Calculated properties

At the TASK level, Np1 O1 Se1 (space group P4/nmm, #129) (ε_[100] = +1.6%, uniaxial) (remark: doubtful) shows a density of states N(E) averaged over approximately EF ± 0.2 eV of 0.869 states/eV per atom and a spin polarisation in the vicinity of the Fermi level of 98.72 %.
At the PBEsol level, Nb2RhCu3Al2 (space group P3m1) shows a density of states N(E) averaged over approximately EF ± 0.2 eV of 0.466 states/eV per atom.
At the PBEsol level, Y5LiIn4 (space group P4/mmm) (at 3 GPa) shows a density of states N(E) averaged over approximately EF ± 0.2 eV of 0.654 states/eV per atom.
According to r2SCAN, Nb3 W5 (space group Im-3m, #229) ((001) in-plane biaxial strain of -1.2%) has a density of states N(E) averaged over approximately EF ± 0.2 eV of 0.448 states/eV per atom, an elastic strain energy of 6.980 meV per atom and a mean in-plane normal stress in the tension-positive convention of -5.760 GPa.
According to TASK, 6R-tantalum disulfide has a density of states N(E) averaged over approximately EF ± 0.2 eV of 0.519 states/eV per atom.
According to PBEsol, Ca2 Co2 Cu1 (space group Immm, #71) has a density of states N(E) averaged over approximately EF ± 0.2 eV of 0.925 states/eV per atom, a spin polarisation in the vicinity of the Fermi level of -45.04 %, a shear modulus (VRH average) of 37.28 GPa, a Hill-averaged Young's modulus of 94.93 GPa, a maximum local spin moment of 1.021 μ_B and a νH of 0.273.
At the PBEsol level, Ba1 F6 Mo1 (space group R-3, #148) (applied [11-20]–[0001] shear of +3.38%) (remark: doubtful: the average over energy may be far from the value at the Fermi level itself, and can even change the other way) shows a density of states N(E) averaged over approximately EF ± 0.2 eV of 0.987 states/eV per atom.
At the HSE06 level, Ca2 Eu1 Sn4 (space group Immm, #71) shows a density of states N(E) averaged over approximately EF ± 0.2 eV of 0.368 states/eV per atom, a spin polarisation in the vicinity of the Fermi level of 8.97 %, a shear modulus (VRH average) of 16.31 GPa, a Hill-averaged Young's modulus of 42.64 GPa, a maximum local spin moment of 7.041 μ_B and a νH of 0.307.
At the r2SCAN+rVV10 level, Cu1 Ru1 W1 (space group I4mm, #107) (+2% biaxial strain parallel to (110), zero out-of-plane strain) shows a density of states N(E) averaged over approximately EF ± 0.2 eV of 0.970 states/eV per atom and a mean Fermi speed of 2.060 10⁵ m/s.
According to PBEsol, Ag4Co (space group Ibam) (remark: doubtful) has a density of states N(E) averaged over approximately EF ± 0.2 eV of 0.734 states/eV per atom and a maximum local spin moment of 1.653 μ_B.
At the PBEsol level, As1 Cu1 P1 Sn1 (space group I2₁2₁2₁, #24) shows a density of states N(E) averaged over approximately EF ± 0.2 eV of 0.481 states/eV per atom.
According to PBEsol, Re3 V4 (space group I4/mmm, #139) has a density of states N(E) averaged over approximately EF ± 0.2 eV of 0.545 states/eV per atom.
According to rMS-RPBEl, CeZnCd (space group P-62m) has a density of states N(E) averaged over approximately EF ± 0.2 eV of 1.838 states/eV per atom, a spin polarisation in the vicinity of the Fermi level of 62.46 % and a maximum local spin moment of 0.776 μ_B.
At the r2SCAN level, Ag1 Cu7 (space group Fm-3m, #225) shows a density of states N(E) averaged over approximately EF ± 0.2 eV of 0.300 states/eV per atom.
At the BEEF-vdW level, Co2Ni3Al3 (space group Amm2) (at 2.5 GPa) shows a density of states N(E) averaged over approximately EF ± 0.2 eV of 0.682 states/eV per atom, a spin polarisation in the vicinity of the Fermi level of -52.15 % and a maximum local spin moment of 0.948 μ_B.
According to TM, Ag2 Ca1 Ge2 (space group I4/mmm, #139) ((001) in-plane biaxial strain of +4.5%) has a density of states N(E) averaged over approximately EF ± 0.2 eV of 0.306 states/eV per atom, an elastic strain energy of 23.83 meV per atom and a mean in-plane normal stress in the tension-positive convention of 3.442 GPa.
According to PBEsol+SOC, Co1 Ga1 Mn1 Ti1 (space group F-43m, #216) ((001) in-plane biaxial strain of -2.4%) has a density of states N(E) averaged over approximately EF ± 0.2 eV of 1.041 states/eV per atom, a maximum local spin moment of 0.889 μ_B and a largest single-atom μ_orb (magnitude) of 0.040 μ_B.
At the AM05 level, C4 Ta1 Zr4 (space group I4/m, #87) shows a density of states N(E) averaged over approximately EF ± 0.2 eV of 0.475 states/eV per atom.
At the vdW-DF-cx level, Cu1 Ga1 Mg4 (space group I422, #97) ((110) in-plane biaxial strain of +2.4%) shows a density of states N(E) averaged over approximately EF ± 0.2 eV of 0.358 states/eV per atom and a mean in-plane normal stress in the tension-positive convention of 2.373 GPa.
At the WC level, C15 EuRh₂ (-3.6% biaxial strain parallel to (001), zero out-of-plane strain) shows a density of states N(E) averaged over approximately EF ± 0.2 eV of 2.354 states/eV per atom, a spin polarisation in the vicinity of the Fermi level of 76.28 % and a maximum local spin moment of 6.530 μ_B.
At the PBEsol level, Ba1 La1 O1 (space group P4/nmm, #129) (remark: doubtful: it relaxed to a cell whose proportions differ from the given one's by over 8%) shows a density of states N(E) averaged over approximately EF ± 0.2 eV of 1.509 states/eV per atom.
At the BEEF-vdW level, Ag1 Pd4 W1 (space group Pmmm, #47) shows a density of states N(E) averaged over approximately EF ± 0.2 eV of 0.545 states/eV per atom.
At the LDA level, Mn1 Pt2 Sb1 (space group I4/mmm, #139) shows a density of states N(E) averaged over approximately EF ± 0.2 eV of 0.545 states/eV per atom, a mean Fermi speed of 4.791 10⁵ m/s, a spin polarisation in the vicinity of the Fermi level of -23.17 %, a maximum local spin moment of 3.349 μ_B, a magnetocrystalline anisotropy energy E_MCA (positive favors an easy axis) of -0.235 meV per atom and a magnetocrystalline anisotropy energy per unit volume (positive values favor an easy axis) of -2.417 MJ/m³.
At the PBEsol level, Bi1 Mg1 (space group P6₃/mmc, #194) (using the LiBi cell parameters) (remark: doubtful) shows a density of states N(E) averaged over approximately EF ± 0.2 eV of 0.410 states/eV per atom.
At the r2SCAN level, Zn2LaAuTe4 (space group P2/m) (at 4 GPa) (remark: doubtful: the cells may differ in a second way, such as a distortion that only some of them made, so their differences needn't come from the stated change) shows a density of states N(E) averaged over approximately EF ± 0.2 eV of 0.106 states/eV per atom.
At the LDA level, Au2 In1 Ti3 (space group P4/mmm, #123) (under 16 GPa) shows a density of states N(E) averaged over approximately EF ± 0.2 eV of 1.068 states/eV per atom.
At the mBEEF level, Ni2 Sn3 (space group P-3m1, #164) shows a density of states N(E) averaged over approximately EF ± 0.2 eV of 0.515 states/eV per atom.
At the TASK level, Mg3 Pt3 Zn2 (space group Immm, #71) (+1.5% biaxial strain parallel to (001), zero out-of-plane strain) shows a density of states N(E) averaged over approximately EF ± 0.2 eV of 0.228 states/eV per atom.
According to r2SCAN, Ag3 Al4 (space group R-3m, #166) (remark: doubtful: the k-mesh, or the interpolation on it, may be too coarse) has a density of states N(E) averaged over approximately EF ± 0.2 eV of 0.312 states/eV per atom.
At the HSE06 level, Mo2 Nb1 Si2 V3 (space group Pmm2, #25) (ε_[010] = +1.5%, uniaxial) shows a density of states N(E) averaged over approximately EF ± 0.2 eV of 0.309 states/eV per atom, an elastic strain energy of 3.716 meV per atom and a uniaxial stress (tension positive) of 5.679 GPa.
At the LDA level, Fe3 In1 Mg2 (space group R-3m, #166) shows a density of states N(E) averaged over approximately EF ± 0.2 eV of 0.985 states/eV per atom, a spin polarisation in the vicinity of the Fermi level of -32.01 %, a shear modulus (VRH average) of 50.48 GPa, a Hill-averaged Young's modulus of 130.3 GPa, a second-order elastic constant C11 of 166.0 GPa and a second-order elastic constant C12 of 81.24 GPa.
According to vdW-DF3-opt1, Nb2V2CN3 (space group Cmmm) has a density of states N(E) averaged over approximately EF ± 0.2 eV of 0.592 states/eV per atom.